## fluorine interstitial at the Σ75 asymmetric grain boundary (3 -4 0)/(2 -11 10) in face-centered cubic copper, misorientation angle 52.2°, stability rank 2 (of 62 sites, from the most stable down) by ML interatomic potential, 1.04 solute atoms per nm² of area
PBEsol results
remark: not checked against measurements; the solute changed the boundary's structure
ΔE<sub>seg</sub> (reference: solute at its most stable site in bulk Cu, negative = favourable): -1.09 eV